DFT results

- MnCo2Ni (P4/mmm): DFT (PBEsol) (remark: not the ground state; doubtful) density 9.553 g/cm³, mean distance to the nearest neighbour 2.398 Å, lattice constant a 2.420 Å, lattice constant c 6.872 Å, mean distance from the Co site to its 12 nearest neighbours 2.423 Å